We ran HSE06 on Mg<sub>Ge</sub> in Ge (most stable geometry for each charge state) and found that its ΔE<sub>f</sub> (q = -1, E<sub>F</sub> = E<sub>VBM</sub>) at a hydrostatic volume change ΔV/V<sub>0</sub> = -1.5% is 77 meV, its ΔE<sub>f</sub> (q = -1, E<sub>F</sub> = E<sub>VBM</sub>) at a hydrostatic volume change ΔV/V<sub>0</sub> = +1.5% is -78 meV, its change in defect formation energy at -2% biaxial strain in the (001) plane, most favorable orientation, charge state -1, Fermi level at the VBM is -36 meV, its change in defect formation energy at +2% biaxial strain in the (001) plane, most favorable orientation, charge state -1, Fermi level at the VBM is -368 meV, its ΔE<sub>form</sub> (-1% strain, uniaxial stress ∥ [110], q = -1, E<sub>F</sub> at VBM, most stable orientation) is -73 meV and its ΔE<sub>form</sub> (+1% strain, uniaxial stress ∥ [110], q = -1, E<sub>F</sub> at VBM, most stable orientation) is -100 meV.
We ran HSE06 on N<sub>i</sub>-H<sub>i</sub> in AlN (most stable geometry for each charge state) (remark: not checked against measurements) and found that its formation energy change ΔE<sub>form</sub> of the defect in charge state 0 for a -1.5% hydrostatic change in cell volume is 238 meV, its formation energy change ΔE<sub>form</sub> of the defect in charge state 0 for a +1.5% hydrostatic change in cell volume is -232 meV, its E<sub>form</sub>(ε<sub>biax</sub> = -2%) − E<sub>form</sub>(ε<sub>biax</sub> = 0), (001) plane, q = 0 is 262 meV, its E<sub>form</sub>(ε<sub>biax</sub> = +2%) − E<sub>form</sub>(ε<sub>biax</sub> = 0), (001) plane, q = 0 is -545 meV, its change in defect formation energy at -1% strain under uniaxial stress along [100] for charge state 0, most favorable orientation is 14 meV and its change in defect formation energy at +1% strain under uniaxial stress along [100] for charge state 0, most favorable orientation is -108 meV.
We ran HSE06 on N<sub>O</sub>-Mg<sub>Ti</sub> in anatase TiO<sub>2</sub> in I4<sub>1</sub>/amd (most stable geometry for each charge state) (remark: the pair may not be bound; not checked against measurements) and found that its ΔE<sub>f</sub> (q = -3, E<sub>F</sub> = E<sub>VBM</sub>) at a hydrostatic volume change ΔV/V<sub>0</sub> = -1.5% is 132 meV, its E<sub>form</sub>(ε<sub>biax</sub> = -2%) − E<sub>form</sub>(ε<sub>biax</sub> = 0), (001) plane, q = -3, E<sub>F</sub> = E<sub>V</sub> is 571 meV and its ΔE<sub>form</sub> (-1% strain, uniaxial stress ∥ [100], q = -3, E<sub>F</sub> at VBM, most stable orientation) is 107 meV.
When H<sub>i</sub>-V<sub>O</sub> in baddeleyite (ZrO<sub>2</sub>) (most stable geometry for each charge state) is calculated with HSE06 (remark: the supercell may bias an open shell's anisotropy; not checked against measurements), the ΔE<sub>f</sub> (q = -2, E<sub>F</sub> = E<sub>VBM</sub>) at a hydrostatic volume change ΔV/V<sub>0</sub> = -1.5% is 57 meV, the ΔE<sub>f</sub> (q = -2, E<sub>F</sub> = E<sub>VBM</sub>) at a hydrostatic volume change ΔV/V<sub>0</sub> = +1.5% is -20 meV, the E<sub>form</sub>(ε<sub>biax</sub> = -2%) − E<sub>form</sub>(ε<sub>biax</sub> = 0), (001) plane, q = -2, E<sub>F</sub> = E<sub>V</sub> is 416 meV, the E<sub>form</sub>(ε<sub>biax</sub> = +2%) − E<sub>form</sub>(ε<sub>biax</sub> = 0), (001) plane, q = -2, E<sub>F</sub> = E<sub>V</sub> is -315 meV, the ΔE^f (q = -2, E<sub>F</sub> = E<sub>v</sub>, σ ∥ [100], ε = -1%) is 101 meV and the ΔE^f (q = -2, E<sub>F</sub> = E<sub>v</sub>, σ ∥ [100], ε = +1%) is -96 meV.
When W on Si's site in diamond cubic Si in Fd-3m (in its lowest form at each charge) is calculated with HSE06, the formation energy change ΔE<sub>form</sub> of the defect in charge state 0 for a -1.5% hydrostatic change in cell volume is 60 meV, the formation energy change ΔE<sub>form</sub> of the defect in charge state 0 for a +1.5% hydrostatic change in cell volume is -59 meV, the formation energy shift for q = 0 under -2% in-plane biaxial strain on (001), energetically preferred orientation is 78 meV, the formation energy shift for q = 0 under +2% in-plane biaxial strain on (001), energetically preferred orientation is -114 meV, the change in defect formation energy at -1% strain under uniaxial stress along [110] for charge state 0, most favorable orientation is 20 meV and the change in defect formation energy at +1% strain under uniaxial stress along [110] for charge state 0, most favorable orientation is -26 meV.
When V<sub>Si</sub> in zincblende Si<sub>0.5</sub>Ge<sub>0.5</sub> in F-43m (chemically ordered alloy, most stable configuration at every charge state) is calculated with HSE06 (remark: the spin is unsure; not checked against measurements), the formation energy change ΔE<sub>form</sub> of the defect in charge state 0 for a -1.5% hydrostatic change in cell volume is -158 meV, the formation energy change ΔE<sub>form</sub> of the defect in charge state 0 for a +1.5% hydrostatic change in cell volume is 131 meV, the formation energy shift for q = 0 under -2% in-plane biaxial strain on (001), energetically preferred orientation is -766 meV, the formation energy shift for q = 0 under +2% in-plane biaxial strain on (001), energetically preferred orientation is 7 meV, the change in defect formation energy at -1% strain under uniaxial stress along [110] for charge state 0, most favorable orientation is -168 meV and the change in defect formation energy at +1% strain under uniaxial stress along [110] for charge state 0, most favorable orientation is 4 meV.
We ran HSE06 on V<sub>N</sub>-B<sub>Si</sub> in beta-Si<sub>3</sub>N<sub>4</sub> (most stable geometry for each charge state) (remark: not checked against measurements) and found that its ΔE<sub>f</sub> (q = +2, E<sub>F</sub> = E<sub>VBM</sub>) at a hydrostatic volume change ΔV/V<sub>0</sub> = -1.5% is -10 meV, its ΔE<sub>f</sub> (q = +2, E<sub>F</sub> = E<sub>VBM</sub>) at a hydrostatic volume change ΔV/V<sub>0</sub> = +1.5% is -7 meV, its E<sub>form</sub>(ε<sub>biax</sub> = -2%) − E<sub>form</sub>(ε<sub>biax</sub> = 0), (001) plane, q = +2, E<sub>F</sub> = E<sub>V</sub> is 256 meV, its E<sub>form</sub>(ε<sub>biax</sub> = +2%) − E<sub>form</sub>(ε<sub>biax</sub> = 0), (001) plane, q = +2, E<sub>F</sub> = E<sub>V</sub> is -492 meV, its ΔE<sub>form</sub> (-1% strain, uniaxial stress ∥ [100], q = +2, E<sub>F</sub> at VBM, most stable orientation) is 1 meV and its ΔE<sub>form</sub> (+1% strain, uniaxial stress ∥ [100], q = +2, E<sub>F</sub> at VBM, most stable orientation) is -99 meV.
We ran HSE06 on interstitial O in wurtzite ZnO in P63mc (in its lowest form at each charge) (remark: not checked against measurements) and found that its ΔE<sub>f</sub> (q = +1, E<sub>F</sub> = E<sub>VBM</sub>) at a hydrostatic volume change ΔV/V<sub>0</sub> = -1.5% is 199 meV, its ΔE<sub>f</sub> (q = +1, E<sub>F</sub> = E<sub>VBM</sub>) at a hydrostatic volume change ΔV/V<sub>0</sub> = +1.5% is -193 meV, its E<sub>form</sub>(ε<sub>biax</sub> = -2%) − E<sub>form</sub>(ε<sub>biax</sub> = 0), (001) plane, q = +1, E<sub>F</sub> = E<sub>V</sub> is 314 meV, its E<sub>form</sub>(ε<sub>biax</sub> = +2%) − E<sub>form</sub>(ε<sub>biax</sub> = 0), (001) plane, q = +1, E<sub>F</sub> = E<sub>V</sub> is -328 meV, its ΔE<sub>form</sub> (-1% strain, uniaxial stress ∥ [100], q = +1, E<sub>F</sub> at VBM, most stable orientation) is 46 meV and its ΔE<sub>form</sub> (+1% strain, uniaxial stress ∥ [100], q = +1, E<sub>F</sub> at VBM, most stable orientation) is -51 meV.
We ran PBEsol on Cr<sub>Ta</sub> in rocksalt TaC in Fm-3m (remark: not checked against measurements) and found that its hydrostatic strain-induced shift in formation energy at ΔV/V = -1.5% is -118 meV, its hydrostatic strain-induced shift in formation energy at ΔV/V = +1.5% is 107 meV, its E<sub>f</sub>(ε) − E<sub>f</sub>(0) for biaxial strain ε = -2% in the (001) plane is -312 meV, its E<sub>f</sub>(ε) − E<sub>f</sub>(0) for biaxial strain ε = +2% in the (001) plane is 203 meV, its formation energy change ΔE<sub>form</sub> (uniaxial stress ∥ [100], -1% strain) is -60 meV and its formation energy change ΔE<sub>form</sub> (uniaxial stress ∥ [100], +1% strain) is 47 meV.
We ran HSE06 on Li on Ga's site next to interstitial F in wurtzite GaN in P63mc (in its lowest form at each charge) (remark: not checked against measurements) and found that its ΔE<sub>f</sub> (q = -1, E<sub>F</sub> = E<sub>VBM</sub>) at a hydrostatic volume change ΔV/V<sub>0</sub> = -1.5% is 170 meV, its ΔE<sub>f</sub> (q = -1, E<sub>F</sub> = E<sub>VBM</sub>) at a hydrostatic volume change ΔV/V<sub>0</sub> = +1.5% is -172 meV, its E<sub>form</sub>(ε<sub>biax</sub> = -2%) − E<sub>form</sub>(ε<sub>biax</sub> = 0), (001) plane, q = -1, E<sub>F</sub> = E<sub>V</sub> is 46 meV, its E<sub>form</sub>(ε<sub>biax</sub> = +2%) − E<sub>form</sub>(ε<sub>biax</sub> = 0), (001) plane, q = -1, E<sub>F</sub> = E<sub>V</sub> is -274 meV, its ΔE<sub>form</sub> (-1% strain, uniaxial stress ∥ [100], q = -1, E<sub>F</sub> at VBM, most stable orientation) is -35 meV and its ΔE<sub>form</sub> (+1% strain, uniaxial stress ∥ [100], q = -1, E<sub>F</sub> at VBM, most stable orientation) is -62 meV.
We ran HSE06 on B<sub>Si</sub> in 4H-SiC (most stable geometry for each charge state) (remark: not checked against measurements) and found that its formation energy change ΔE<sub>form</sub> of the defect in charge state 0 for a -1.5% hydrostatic change in cell volume is -98 meV, its formation energy change ΔE<sub>form</sub> of the defect in charge state 0 for a +1.5% hydrostatic change in cell volume is 87 meV, its E<sub>form</sub>(ε<sub>biax</sub> = +2%) − E<sub>form</sub>(ε<sub>biax</sub> = 0), (001) plane, q = 0 is 138 meV, its change in defect formation energy at -1% strain under uniaxial stress along [100] for charge state 0, most favorable orientation is -61 meV and its change in defect formation energy at +1% strain under uniaxial stress along [100] for charge state 0, most favorable orientation is 20 meV.
When F<sub>O</sub>-As<sub>Si</sub> in alpha-quartz SiO<sub>2</sub> in P3<sub>2</sub>21 (most stable geometry for each charge state) is calculated with HSE06 (remark: the pair may not be bound; not checked against measurements), the ΔE<sub>f</sub> (q = +2, E<sub>F</sub> = E<sub>VBM</sub>) at a hydrostatic volume change ΔV/V<sub>0</sub> = -1.5% is -52 meV, the ΔE<sub>f</sub> (q = +2, E<sub>F</sub> = E<sub>VBM</sub>) at a hydrostatic volume change ΔV/V<sub>0</sub> = +1.5% is 66 meV, the E<sub>form</sub>(ε<sub>biax</sub> = -2%) − E<sub>form</sub>(ε<sub>biax</sub> = 0), (001) plane, q = +2, E<sub>F</sub> = E<sub>V</sub> is -150 meV, the E<sub>form</sub>(ε<sub>biax</sub> = +2%) − E<sub>form</sub>(ε<sub>biax</sub> = 0), (001) plane, q = +2, E<sub>F</sub> = E<sub>V</sub> is 202 meV, the ΔE<sub>form</sub> (-1% strain, uniaxial stress ∥ [100], q = +2, E<sub>F</sub> at VBM, most stable orientation) is -82 meV and the ΔE<sub>form</sub> (+1% strain, uniaxial stress ∥ [100], q = +2, E<sub>F</sub> at VBM, most stable orientation) is 17 meV.
We ran PBEsol on Ru<sub>Ti</sub> in C54 TiSi<sub>2</sub> in Fddd (remark: not checked against measurements) and found that its hydrostatic strain-induced shift in formation energy at ΔV/V = -1.5% is -79 meV, its hydrostatic strain-induced shift in formation energy at ΔV/V = +1.5% is 78 meV, its E<sub>f</sub>(ε) − E<sub>f</sub>(0) for biaxial strain ε = -2% in the (001) plane is -219 meV, its E<sub>f</sub>(ε) − E<sub>f</sub>(0) for biaxial strain ε = +2% in the (001) plane is 154 meV, its formation energy change ΔE<sub>form</sub> (uniaxial stress ∥ [100], -1% strain) is -51 meV and its formation energy change ΔE<sub>form</sub> (uniaxial stress ∥ [100], +1% strain) is 45 meV.
We ran PBEsol on Ga<sub>Ag</sub> in Ag (remark: this method missed its lab check) and found that its hydrostatic strain-induced shift in formation energy at ΔV/V = -1.5% is -9 meV, its hydrostatic strain-induced shift in formation energy at ΔV/V = +1.5% is 8 meV, its E<sub>f</sub>(ε) − E<sub>f</sub>(0) for biaxial strain ε = -2% in the (111) plane is -26 meV, its E<sub>f</sub>(ε) − E<sub>f</sub>(0) for biaxial strain ε = +2% in the (111) plane is 8 meV, its formation energy change ΔE<sub>form</sub> (uniaxial stress ∥ [100], -1% strain) is -2 meV and its formation energy change ΔE<sub>form</sub> (uniaxial stress ∥ [100], +1% strain) is -1 meV.
When V<sub>Al</sub> in B2 NiAl in Pm-3m is calculated with PBEsol (remark: not checked against measurements), the hydrostatic strain-induced shift in formation energy at ΔV/V = -1.5% is -99 meV, the hydrostatic strain-induced shift in formation energy at ΔV/V = +1.5% is 89 meV, the E<sub>f</sub>(ε) − E<sub>f</sub>(0) for biaxial strain ε = -2% in the (001) plane is -114 meV, the E<sub>f</sub>(ε) − E<sub>f</sub>(0) for biaxial strain ε = +2% in the (001) plane is 60 meV, the formation energy change ΔE<sub>form</sub> (uniaxial stress ∥ [100], -1% strain) is -15 meV and the formation energy change ΔE<sub>form</sub> (uniaxial stress ∥ [100], +1% strain) is 12 meV.
When Cu on Ta's site in theta-TaN in P-6m2 is calculated with PBEsol (remark: not checked against measurements), the hydrostatic strain-induced shift in formation energy at ΔV/V = -1.5% is -61 meV, the hydrostatic strain-induced shift in formation energy at ΔV/V = +1.5% is 49 meV, the E<sub>f</sub>(ε) − E<sub>f</sub>(0) for biaxial strain ε = -2% in the (001) plane is 40 meV, the E<sub>f</sub>(ε) − E<sub>f</sub>(0) for biaxial strain ε = +2% in the (001) plane is -128 meV, the formation energy change ΔE<sub>form</sub> (uniaxial stress ∥ [100], -1% strain) is 18 meV and the formation energy change ΔE<sub>form</sub> (uniaxial stress ∥ [100], +1% strain) is -12 meV.